First-principles data

r²SCAN predicts that TiGeO4 [R-3m] has a formation energy per atom of -2.47 eV atom⁻¹.
GGA-PBE predicts that Pb₆SeS₅ [C2/m] (ε_biax = +1.5% in the (010) plane, all other strains zero) (remark: doubtful) has a hole effective mass (harmonic mean over directions) of 0.161 m₀.
LDA gives SnVS₃Se [P3m1] a DOS near EF (about ±0.2 eV) of 0.432 states/eV per atom, a spin polarisation in the vicinity of the Fermi level of 74.44 % and a maximum site-projected spin moment of 1.083 μB.
GGA-PBEsol gives MgLu2O4 [I4/mmm] (on the lattice of MgLa2O4) a calculated band gap Eg of 2.34 eV.
LDA gives SrPbZrTiO6 [I-4] a calculated density of 7.007 g/cc, a mean NN distance of 2.086 Å, a unit-cell parameter a of 5.585 Å, a unit-cell edge length c of 8.052 Å and a ⟨d⟩ from the Zr site to its 6 NNs of 2.071 Å.
LDA gives B1 aluminum nitride a calculated band gap Eg of 4.52 eV. Measurements on AlN (2H, P63mc) find a band gap of 6.2 eV (300 K).
PBEsol+U gives titanium orthosilicate (TiSiO₄) [P2] (-3.6% [010] uniaxial strain, lateral dimensions fixed) a calculated lowest direct band-gap energy E_dir of 3.975 eV.
LAK gives Ge₃C [P-4m2] a formation energy per atom of 0.58 eV atom⁻¹.